Relaxed structures from a DFT study of these cases:
- C on O's site with added H near the interface of amorphous HfO2 on amorphous InGaZn4O7
- C on O's site near the interface of amorphous HfO2 on amorphous InGaZn4O7

They can include metastable forms and reference structures, such as a clean host or a free molecule. Learned potentials proposed many of the starting structures, and made any amorphous part.

A periodic cell (CGa11Hf40In11O156Zn44, charge +4), relaxed in r2SCAN:
263
Lattice="11 0 0 0 11 0 0 0 26.5684" pbc="T T T"
O 4.446 8.533 0.103
O 0.014 7.077 0.533
O 3.018 6.382 0.6
In 1.401 2.518 0.821
O 9.733 9.442 0.833
O 6.794 8.916 0.906
Zn 0.128 10.765 0.996
Zn 7.339 7.053 1.057
O 1.908 9.94 1.136
O 6.174 5.505 1.266
Zn 2.857 8.303 1.3
Zn 5.864 1.763 1.452
O 1.318 4.466 1.494
O 5.183 10.936 1.479
In 8.004 10.46 1.568
Zn 4.404 5.873 1.945
Zn 3.305 0.03 2.016
O 10.794 1.514 1.992
Zn 10.171 7.875 2.146
O 7.731 1.389 2.285
O 2.55 1.788 2.436
O 5.251 3.263 2.495
Zn 5.527 9.116 2.451
O 8.853 4.049 2.573
Zn 6.874 4.265 2.608
O 8.417 7.218 2.719
Ga 9.24 2.291 2.758
O 4.225 7.765 2.772
Zn 1.393 5.13 3.264
O 3.371 5.417 3.63
O 0.055 6.481 3.643
O 7 9.921 3.565
Zn 0.915 1.76 3.671
In 3.629 3.166 3.706
O 10.209 9.143 3.883
O 3.929 10.515 3.886
In 8.987 5.632 3.993
Zn 5.722 0.18 4.347
Ga 3.571 7.134 4.408
Zn 8.181 8.64 4.379
O 9.864 1.804 4.513
O 1.63 3.437 4.46
O 7.038 4.767 4.522
O 2.119 8.348 4.574
Ga 0.335 7.921 4.77
Zn 10.032 10.869 4.764
O 4.944 1.997 4.959
O 1.179 0.278 5.088
Ga 2.67 10.059 5.083
Zn 6.296 3.277 5.399
O 8.078 7.122 5.556
O 9.904 4.874 5.766
O 4.804 7.273 5.79
Zn 6.415 6.082 5.875
Zn 0.916 4.549 5.964
Zn 9.424 3.004 6.087
O 8.802 10.245 6.144
O 2.052 6 6.408
O 5.96 10.845 6.4
O 10.863 7.912 6.54
Ga 1 1.385 6.595
Zn 4.486 1.252 6.663
O 7.652 2.351 6.724
O 5.276 4.563 6.742
Zn 5.296 8.979 6.679
O 3.402 9.751 6.762
Ga 7.662 0.442 6.923
O 0.261 2.99 7.055
Zn 3.812 5.756 7.098
In 9.276 6.451 7.134
O 2.665 1.237 7.385
Zn 10.108 9.469 7.494
O 10.778 0.359 7.613
Zn 1.412 7.304 7.779
O 7.567 5.461 8.022
In 6.405 3.659 8.315
O 6.195 8.327 8.335
Ga 2.602 10.503 8.294
O 5.019 2.045 8.391
O 10.711 5.941 8.63
O 3.285 6.955 8.743
O 1.318 9.159 8.672
O 7.691 0.209 8.801
O 9.1 8.147 8.772
Zn 0.432 4.153 8.873
Zn 5.712 0.495 9.208
Ga 10.943 1.146 9.232
Zn 3.138 2.302 9.208
O 2.314 4.013 9.287
Zn 4.457 8.363 9.316
O 4.097 10.282 9.523
In 6.618 6.418 9.597
O 1.733 0.69 9.712
In 7.505 9.299 9.819
O 10.497 2.77 9.876
O 5.173 4.925 9.916
Ga 9.747 6.909 10.059
O 7.089 3.143 10.286
In 3.178 5.567 10.302
Zn 7.907 1.41 10.612
In 0.978 9.85 10.615
O 10.247 0.071 10.661
O 5.806 7.967 10.815
O 8.325 5.978 10.918
O 6.46 0.08 11.048
O 3.963 2.066 11.076
C 0.433 6.701 11.082
O 1.092 7.803 11.248
Zn 5.416 3.453 11.295
O 1.006 5.606 11.267
O 8.754 8.604 11.394
Zn 8.322 4.172 11.589
In 4.193 10.967 11.635
Zn 10.703 2.116 11.685
O 8.871 2.365 12.089
O 3.738 6.549 12.138
O 2.383 9.934 12.164
Zn 9.482 10.149 12.238
Zn 2.714 2.307 12.481
Ga 5.227 7.774 12.587
Zn 2.516 8.031 12.637
Zn 8.431 7.232 12.725
O 0.95 1.716 12.984
O 5.207 9.665 13.007
O 5.105 4.108 13.121
Zn 6.611 10.992 13.121
O 8.437 0.185 13.472
O 6.649 6.984 13.466
O 3.843 0.913 13.638
O 8.187 4.28 13.693
Zn 3.587 5.234 13.713
O 10.686 9.862 13.716
Zn 1.454 10.724 13.847
O 6.515 1.878 13.875
Ga 8.345 2.302 13.924
O 2.74 3.342 14.13
Zn 6.451 5.079 14.111
O 1.622 7.344 14.103
O 9.597 6.757 14.179
O 4.421 7.706 14.427
Zn 10.898 8.144 14.592
Hf 4.788 2.482 14.671
Zn 4.261 10.366 14.819
Hf 0.875 2.572 14.941
O 10.837 4.318 14.924
Zn 1.039 5.718 15.028
O 7.952 8.909 15.107
O 9.704 1.867 15.204
O 2.48 9.66 15.294
Hf 9.129 10.44 15.252
Hf 9.1 5.264 15.429
O 2.947 5.615 15.528
Hf 6.236 7.889 15.45
O 1.072 0.727 15.566
O 5.081 4.129 15.933
O 7.125 6.044 15.907
Hf 2.873 7.707 15.876
O 5.59 9.746 16.085
O 7.764 0.518 16.316
O 4.905 1.376 16.312
O 8.036 3.649 16.27
O 10.514 9.321 16.338
O 0.924 7.13 16.45
O 1.786 3.209 16.694
O 4.844 7.255 16.929
Hf 1.342 10.391 17.084
Hf 3.33 4.484 17.189
Hf 8.851 2.022 17.333
O 9.657 5.913 17.327
Hf 6.01 0.214 17.462
Hf 6.619 4.632 17.456
O 2.64 8.829 17.671
Hf 10.521 7.695 17.769
O 10.479 0.779 17.897
O 2.237 0.766 18.115
O 10.245 3.328 18.239
O 2.939 6.107 18.317
Hf 1.029 2.269 18.488
O 4.924 4.171 18.458
O 7.642 3.2 18.631
O 8.765 8.606 18.63
O 7.813 0.583 18.746
Hf 4.138 7.902 18.664
O 5.062 9.832 18.744
O 7.497 5.856 18.823
O 0.281 9.472 18.77
O 2.417 3.726 19.127
O 5.326 1.498 19.192
Hf 9.182 4.776 19.325
O 0.575 7.026 19.409
Hf 9.524 10.505 19.524
O 5.699 7.416 19.866
Hf 4.292 3.139 20.119
Hf 1.89 5.555 20.123
Hf 7.755 7.692 20.168
Hf 4.542 10.91 20.389
O 0.896 1.896 20.462
Hf 7.343 1.951 20.471
O 2.999 7.516 20.508
Hf 1.22 8.765 20.452
O 2.59 10.248 20.451
O 0.005 4.619 20.583
O 9.243 1.193 20.681
O 9.094 6.385 20.797
O 8.656 3.667 20.902
O 8.671 9.412 21.05
O 5.976 3.416 21.089
O 0.062 10.35 21.093
O 3.552 1.541 21.199
O 3.608 4.871 21.16
O 6.372 0.315 21.258
Hf 10.364 2.686 21.545
Hf 4.862 7.388 21.743
Hf 1.782 0.589 21.872
O 4.749 9.451 21.852
O 0.057 7.942 22.069
O 6.858 8.059 22.12
O 1.469 5.889 22.248
Hf 10.244 5.864 22.448
O 5.902 5.876 22.601
O 7.608 2.242 22.697
Hf 9.964 9.779 22.81
Hf 6.51 10.057 22.829
O 10.98 1.145 22.874
O 1.822 3.166 22.876
Hf 6.663 4.018 22.973
O 1.835 9.625 22.966
Hf 3.027 4.613 23.126
O 10.423 3.91 23.179
O 3.627 7.185 23.325
O 8.375 5.429 23.394
Hf 1.603 7.63 23.497
O 8.334 10.766 23.48
O 4.713 3.462 23.622
O 8.96 8.161 23.72
O 2.407 0.922 23.832
Hf 7.215 7.035 24.046
O 5.755 0.459 24.186
Hf 0.651 2.385 24.466
O 0.008 6.624 24.468
O 6.031 8.758 24.491
Hf 7.832 1.427 24.635
O 10.892 9.595 24.681
O 2.494 5.628 24.81
Hf 4.116 1.864 24.858
Zn 9.268 4.058 24.904
O 9.64 1.995 24.992
O 7.339 3.529 24.952
Hf 1.935 10.353 25.105
O 5.693 6.014 25.185
O 2.221 8.315 25.297
Hf 4.019 7.068 25.433
O 2.492 2.877 25.586
Hf 9.917 8.048 25.629
O 3.75 0.008 25.776
O 0.079 3.992 25.767
O 8.236 6.989 25.877
O 0.858 0.86 26.028
Hf 5.607 10.106 26.07
O 7.362 0.257 26.249
Zn 6.017 4.341 26.222
O 5.275 2.519 26.31
Hf 1.156 5.6 26.392

A periodic cell (CGa11Hf40In11O156Zn44, charge +4), relaxed in r2SCAN:
263
Lattice="11 0 0 0 11 0 0 0 26.5684" pbc="T T T"
O 4.437 8.547 0.099
O 10.989 7.082 0.522
O 2.996 6.427 0.6
In 1.494 2.464 0.832
O 9.764 9.47 0.794
O 6.828 8.956 0.884
Zn 0.207 10.75 1.024
Zn 7.371 7.092 1.079
O 6.224 5.523 1.259
Zn 2.862 8.337 1.296
Zn 5.919 1.772 1.413
O 1.342 4.441 1.417
O 1.881 9.913 1.51
In 8.057 10.512 1.523
O 5.179 10.962 1.486
Zn 4.463 5.96 1.883
O 10.874 1.532 1.99
Zn 10.219 7.937 2.137
Zn 3.343 0.011 2.168
O 7.825 1.451 2.224
O 2.634 1.807 2.473
O 5.361 3.249 2.51
Zn 5.627 9.201 2.469
O 8.915 4.121 2.617
Zn 6.937 4.311 2.632
Ga 9.325 2.359 2.73
O 8.468 7.286 2.75
O 4.343 7.838 2.72
Zn 1.525 5.245 3.099
O 3.463 5.507 3.6
O 7.1 10.007 3.557
Zn 0.991 1.813 3.709
In 3.73 3.216 3.702
O 0.16 6.522 3.655
O 10.295 9.21 3.865
In 9.037 5.712 4.042
O 4.026 10.561 4.018
O 1.711 3.55 4.303
Ga 3.73 7.234 4.34
Zn 5.811 0.288 4.368
Zn 8.269 8.718 4.392
O 9.978 1.913 4.484
O 7.066 4.907 4.525
O 2.246 8.372 4.631
Ga 0.44 8.002 4.738
Zn 10.162 10.973 4.697
O 5.003 2.133 5.059
O 1.275 0.343 5.207
Ga 2.755 10.095 5.208
Zn 6.366 3.426 5.487
Zn 0.892 4.687 5.613
O 8.225 7.242 5.651
O 9.959 4.999 5.814
O 4.881 7.321 5.778
Zn 6.566 6.225 5.937
Zn 9.559 3.088 6.104
O 8.996 10.47 6.144
O 6.068 10.921 6.338
O 0.057 8.021 6.526
O 7.775 2.472 6.732
O 2.082 5.781 6.69
Zn 5.363 9.076 6.683
Zn 4.637 1.295 6.773
Ga 1.167 1.425 6.756
Ga 7.74 0.557 6.919
O 0.462 3.091 6.92
O 5.55 4.713 6.906
O 3.438 9.71 6.887
Zn 3.981 5.832 7.062
In 9.466 6.659 7.287
Zn 10.33 9.703 7.415
O 2.828 1.213 7.536
Zn 1.584 7.417 7.837
O 0.03 0.529 7.919
Zn 1.22 4.489 8.117
O 7.945 5.45 8.24
O 6.391 8.382 8.193
In 6.66 3.645 8.435
O 5.262 2.029 8.496
Ga 2.693 10.448 8.494
O 0.01 5.96 8.617
O 7.741 0.288 8.741
O 3.515 6.991 8.692
O 9.473 8.501 8.729
O 1.366 9.157 8.812
O 2.691 4.062 9.22
Zn 3.409 2.294 9.304
Zn 4.75 8.35 9.283
Zn 5.812 0.523 9.556
Ga 0.344 1.072 9.65
In 7.698 9.303 9.563
O 4.246 10.225 9.602
In 7.096 6.281 9.885
O 2.102 0.729 9.98
O 10.938 2.904 10.047
O 5.592 4.814 10.111
In 3.657 5.554 10.191
O 7.375 2.971 10.393
Ga 10.596 5.735 10.418
In 10.921 8.987 10.402
Zn 8.28 1.234 10.549
O 10.164 0.045 10.631
O 6.004 7.784 10.736
C 0.346 3.882 10.805
O 8.802 5.734 11.111
O 6.927 10.854 11.095
O 4.119 2.034 11.181
O 0.475 7.139 11.166
O 8.861 8.55 11.33
Zn 5.67 3.236 11.513
O 1.263 3.824 11.645
In 3.417 10.809 11.569
Zn 8.577 3.888 11.717
O 3.632 6.646 11.967
O 1.704 9.642 11.984
Zn 1.994 7.731 12.231
O 9.099 2.079 12.272
Zn 2.572 2.45 12.297
Zn 8.401 9.92 12.437
Zn 10.434 0.717 12.486
Ga 5.172 7.81 12.455
Zn 8.604 7.073 12.642
O 4.849 9.601 12.584
Zn 6.01 0.194 12.924
O 1.093 1.385 13.083
O 5.008 4.293 13.161
O 6.705 7.109 13.355
O 3.966 0.794 13.548
O 6.357 2.135 13.516
O 7.834 0.065 13.747
O 8.203 4.203 13.68
Zn 3.712 5.585 13.745
O 10.292 10.034 13.679
Zn 1.343 10.479 13.819
Ga 8.193 2.19 13.941
Zn 6.529 5.163 13.928
O 1.519 7.39 14.043
O 2.722 3.147 14.157
O 9.611 6.71 14.235
O 4.404 7.532 14.343
Zn 10.79 8.229 14.537
Hf 4.65 2.563 14.582
Hf 0.893 2.479 14.902
O 10.813 4.225 14.922
Zn 0.918 5.733 14.917
Zn 4.126 10.559 15.02
O 9.541 1.734 15.21
O 7.93 8.784 15.347
O 2.392 9.655 15.257
Hf 9.08 5.169 15.435
Hf 6.185 7.825 15.425
Hf 8.968 10.423 15.355
O 2.826 5.581 15.47
O 0.941 0.687 15.645
O 7.053 5.953 15.808
Hf 2.801 7.693 15.795
O 4.96 4.041 15.989
O 5.472 9.662 16.062
O 4.79 1.28 16.168
O 7.961 3.605 16.268
O 10.479 9.285 16.294
O 7.599 0.534 16.381
O 0.891 7.105 16.432
O 1.734 3.159 16.689
O 4.786 7.15 16.891
Hf 1.271 10.353 17.096
Hf 3.238 4.474 17.161
O 9.607 5.869 17.318
Hf 8.754 1.995 17.357
Hf 6.521 4.615 17.417
Hf 5.88 0.195 17.451
O 2.625 8.804 17.596
Hf 10.473 7.657 17.733
O 10.365 0.737 17.922
O 2.162 0.731 18.135
O 10.16 3.3 18.244
O 2.854 6.089 18.311
Hf 0.957 2.248 18.453
O 4.838 4.203 18.468
O 7.546 3.192 18.63
Hf 4.076 7.841 18.616
O 8.723 8.598 18.627
O 4.989 9.796 18.733
O 7.722 0.558 18.781
O 7.423 5.851 18.767
O 0.227 9.434 18.75
O 5.221 1.475 19.126
O 2.329 3.71 19.113
Hf 9.088 4.763 19.301
O 0.506 7.007 19.397
Hf 9.453 10.487 19.514
O 5.636 7.403 19.845
Hf 4.22 3.137 20.09
Hf 1.822 5.538 20.107
Hf 7.686 7.691 20.145
O 0.817 1.905 20.445
Hf 1.154 8.741 20.445
O 2.517 10.231 20.418
Hf 4.465 10.889 20.364
Hf 7.278 1.935 20.464
O 2.939 7.509 20.477
O 10.922 4.62 20.585
O 9.172 1.177 20.691
O 9.014 6.374 20.763
O 8.575 3.663 20.896
O 5.9 3.39 21.076
O 3.543 4.863 21.138
O 8.572 9.411 21.053
O 10.985 10.336 21.066
O 3.475 1.532 21.15
O 6.274 0.33 21.258
Hf 10.285 2.675 21.535
Hf 4.797 7.384 21.72
Hf 1.717 0.592 21.811
O 4.688 9.445 21.839
O 10.978 7.93 22.057
O 6.789 8.042 22.112
O 1.413 5.898 22.233
Hf 10.189 5.844 22.396
O 5.818 5.865 22.597
O 7.558 2.236 22.685
Hf 9.887 9.775 22.788
Hf 6.455 10.05 22.81
O 10.946 1.147 22.869
O 1.77 3.209 22.896
Hf 6.618 4.021 22.939
O 1.787 9.614 22.899
Hf 3.002 4.632 23.115
O 10.351 3.904 23.16
O 3.56 7.187 23.3
O 8.317 5.449 23.354
Hf 1.531 7.625 23.487
O 8.275 10.775 23.47
O 4.672 3.459 23.608
O 2.423 0.935 23.741
O 8.884 8.189 23.73
Hf 7.161 7.036 24.045
O 5.708 0.46 24.185
Hf 0.605 2.406 24.464
O 10.958 6.629 24.462
O 5.97 8.765 24.481
Hf 7.795 1.441 24.619
O 10.872 9.569 24.621
Hf 4.098 1.858 24.84
O 2.462 5.649 24.806
O 7.302 3.548 24.925
Zn 9.221 4.078 24.889
O 9.604 1.995 24.993
Hf 1.904 10.377 24.952
O 5.642 6.027 25.188
O 2.203 8.364 25.267
Hf 3.982 7.105 25.411
O 2.455 2.861 25.565
Hf 9.879 8.054 25.617
O 0.03 4.019 25.721
O 3.683 10.995 25.762
O 8.209 6.977 25.869
O 0.868 0.817 25.999
Hf 5.568 10.124 26.071
O 7.314 0.3 26.244
Zn 6.002 4.357 26.22
O 5.239 2.538 26.3
Hf 1.116 5.6 26.359

A periodic cell (CGa11Hf40In11O156Zn44, charge +6), relaxed in r2SCAN:
263
Lattice="11 0 0 0 11 0 0 0 26.5684" pbc="T T T"
O 4.444 8.514 0.113
O 10.99 7.066 0.498
O 2.985 6.431 0.619
In 1.491 2.467 0.826
O 9.791 9.47 0.775
O 6.836 8.967 0.908
Zn 0.244 10.74 1.042
Zn 7.365 7.105 1.073
O 6.214 5.535 1.27
Zn 2.848 8.357 1.268
Zn 5.944 1.772 1.392
O 1.32 4.443 1.438
In 8.092 10.532 1.483
O 5.175 10.974 1.457
O 1.875 9.901 1.659
Zn 4.479 6.058 1.903
O 10.901 1.536 2.022
Zn 10.278 7.97 2.1
Zn 3.358 0.052 2.158
O 7.865 1.47 2.196
O 2.652 1.851 2.48
Zn 5.643 9.275 2.49
O 5.44 3.199 2.581
O 8.947 4.146 2.611
Zn 6.966 4.328 2.613
Ga 9.353 2.38 2.723
O 8.518 7.334 2.743
O 4.349 7.921 2.754
Zn 1.594 5.305 3.082
O 0.25 6.644 3.625
O 7.134 10.075 3.559
Zn 1.024 1.886 3.716
In 3.767 3.247 3.707
O 3.511 5.598 3.663
O 10.331 9.325 3.851
In 9.117 5.754 3.976
O 4.108 10.698 4.012
O 1.752 3.613 4.322
Zn 8.335 8.777 4.306
Zn 5.9 0.386 4.394
Ga 3.748 7.349 4.378
O 10 2.001 4.514
O 7.114 4.99 4.494
Zn 10.205 0.058 4.728
Ga 0.502 8.14 4.697
O 2.318 8.517 4.809
O 5.036 2.255 5.154
Ga 2.841 10.278 5.216
O 1.342 0.496 5.308
Zn 6.402 3.553 5.532
Zn 0.998 4.769 5.647
Zn 6.565 6.395 5.718
O 8.226 7.382 5.664
O 10.015 5.148 5.798
O 4.937 7.508 5.819
Zn 9.623 3.232 6.086
O 9.122 10.579 6.24
O 6.26 0.036 6.376
O 0.077 8.13 6.483
O 2.188 5.838 6.698
Zn 5.541 9.213 6.729
Zn 4.642 1.288 6.778
Ga 1.133 1.621 6.82
O 7.845 2.693 6.775
Ga 7.906 0.765 6.915
O 3.718 10.216 6.869
O 0.464 3.299 7.003
O 5.796 4.992 7.004
Zn 4.08 5.967 7.104
In 9.535 6.787 7.189
Zn 10.493 9.801 7.482
O 2.779 1.529 7.689
Zn 1.621 7.5 7.744
O 10.947 0.744 7.953
Zn 1.198 4.699 8.257
O 5.287 2.224 8.444
In 6.722 3.813 8.51
O 6.423 8.556 8.503
O 1.5 9.383 8.512
Ga 2.743 10.78 8.452
O 3.49 7.202 8.612
O 7.879 0.605 8.747
O 0.146 6.3 8.672
O 9.586 8.571 8.845
O 8.441 5.981 8.93
Zn 3.498 2.611 9.253
Zn 4.567 8.658 9.279
Zn 5.87 0.693 9.402
O 2.687 4.306 9.356
In 7.977 9.655 9.532
O 4.222 10.514 9.605
Ga 0.109 1.302 9.688
In 6.805 6.807 9.874
O 5.615 5.023 10.009
Ga 9.933 6.867 10.03
O 1.796 0.642 10.105
O 10.658 3.083 10.05
In 3.699 5.867 10.227
O 7.292 3.138 10.454
In 0.84 9.672 10.456
O 10.1 0.011 10.682
Zn 8.132 1.373 10.749
O 5.149 7.623 10.831
C 10.977 3.995 10.946
O 6.821 10.883 10.899
O 3.97 2.088 11.143
O 10.093 4.962 11.099
O 8.372 7.702 11.231
O 0.044 7.881 11.234
Zn 5.531 3.41 11.373
O 1.022 3.982 11.62
In 3.777 10.951 11.683
Zn 8.49 4.023 11.782
O 2.231 9.521 12.027
Zn 2.276 2.467 12.111
O 3.294 6.393 12.205
Zn 9.592 9.065 12.187
Zn 1.701 7.585 12.315
O 8.907 2.187 12.369
Ga 4.774 7.757 12.646
Zn 10.113 0.71 12.665
O 5.074 9.653 12.815
Zn 6.612 10.833 12.88
O 0.881 1.373 12.988
O 4.965 3.967 13.118
O 8.473 10.502 13.107
Zn 8.066 7.309 13.225
O 6.237 6.839 13.455
Zn 3.316 4.995 13.61
O 3.598 0.676 13.714
O 7.979 4.321 13.651
O 10.695 9.717 13.675
O 6.414 1.652 13.777
Zn 1.526 10.562 13.825
O 2.599 3.147 13.996
Ga 8.1 2.428 14.128
O 1.451 7.169 14.099
Zn 6.174 4.965 14.224
O 9.527 6.648 14.242
O 4.202 7.824 14.461
Hf 4.613 2.275 14.552
Zn 10.842 8.04 14.728
Zn 4.182 10.107 14.75
Hf 0.815 2.402 14.847
O 10.675 4.112 14.934
O 7.777 8.655 14.893
Zn 0.89 5.533 15.016
O 9.525 1.537 15.051
Hf 8.962 10.252 15.109
O 2.308 9.535 15.347
Hf 9.002 5.162 15.453
O 2.824 5.49 15.461
Hf 6.024 7.75 15.465
O 0.928 0.629 15.6
O 4.977 3.983 15.85
O 7.018 5.911 15.903
Hf 2.687 7.572 15.882
O 7.925 3.392 16.058
O 5.511 9.612 16.078
O 7.663 0.294 16.251
O 4.852 1.289 16.254
O 10.289 9.218 16.313
O 0.74 7.001 16.436
O 1.726 3.095 16.619
O 4.673 7.103 16.895
Hf 3.236 4.379 17.128
Hf 1.209 10.304 17.089
Hf 8.78 1.82 17.281
O 9.525 5.782 17.329
Hf 5.905 0.112 17.421
Hf 6.514 4.456 17.417
O 2.49 8.701 17.685
Hf 10.376 7.594 17.792
O 10.395 0.659 17.899
O 2.142 0.668 18.091
O 10.139 3.205 18.137
O 2.806 6.003 18.264
Hf 0.946 2.191 18.427
O 4.829 4.083 18.405
O 7.573 3.065 18.508
Hf 4.015 7.802 18.646
O 8.623 8.485 18.598
O 7.731 0.485 18.679
O 0.145 9.354 18.742
O 4.943 9.739 18.699
O 7.366 5.689 18.789
O 2.33 3.631 19.077
O 5.262 1.414 19.156
Hf 9.091 4.665 19.266
O 0.468 6.932 19.396
Hf 9.418 10.402 19.501
O 5.604 7.337 19.834
Hf 4.202 3.066 20.086
Hf 1.798 5.458 20.086
Hf 7.65 7.588 20.155
Hf 4.457 10.827 20.345
O 0.79 1.838 20.417
Hf 7.242 1.859 20.423
Hf 1.135 8.682 20.419
O 2.504 10.167 20.384
O 10.913 4.525 20.539
O 2.913 7.428 20.468
O 9.133 1.077 20.662
O 9.005 6.277 20.739
O 8.557 3.549 20.819
O 5.896 3.338 21.045
O 8.597 9.293 21.012
O 10.978 10.279 21.045
O 3.459 1.469 21.125
O 3.52 4.79 21.117
O 6.288 0.235 21.23
Hf 10.253 2.589 21.515
Hf 4.781 7.329 21.718
Hf 1.7 0.526 21.788
O 4.657 9.392 21.831
O 10.975 7.878 22.04
O 6.768 8.001 22.109
O 1.389 5.84 22.22
Hf 10.179 5.788 22.385
O 5.809 5.812 22.581
O 7.549 2.187 22.653
Hf 9.866 9.715 22.759
Hf 6.4 10.005 22.828
O 10.935 1.088 22.853
O 1.756 3.175 22.894
Hf 6.59 3.961 22.931
O 1.787 9.569 22.874
O 10.328 3.845 23.125
Hf 2.986 4.596 23.11
O 3.542 7.128 23.288
O 8.303 5.393 23.351
O 8.245 10.708 23.439
Hf 1.518 7.583 23.474
O 4.654 3.407 23.592
O 2.415 0.904 23.718
O 8.879 8.125 23.707
Hf 7.153 6.987 24.037
O 5.685 0.426 24.186
Hf 0.596 2.368 24.448
O 10.952 6.586 24.453
O 5.936 8.711 24.487
Hf 7.799 1.393 24.584
O 10.865 9.524 24.586
Hf 4.079 1.828 24.85
O 2.465 5.613 24.817
O 7.277 3.487 24.912
Zn 9.205 4.03 24.87
Hf 1.887 10.348 24.912
O 9.6 1.953 24.973
O 5.63 5.988 25.181
O 2.207 8.344 25.252
Hf 3.977 7.081 25.407
O 2.434 2.833 25.555
Hf 9.874 8.021 25.594
O 0.019 3.984 25.713
O 3.66 10.955 25.759
O 8.192 6.965 25.867
O 0.871 0.777 26.002
Hf 5.554 10.099 26.074
O 7.301 0.287 26.225
Zn 5.983 4.338 26.215
O 5.191 2.542 26.32
Hf 1.105 5.57 26.351
